According to PBEsol, Ni3Sn intermetallic in No. 194 (remark: doubtful) has a DOS within ~0.2 eV of EF of 0.581 states/eV per atom.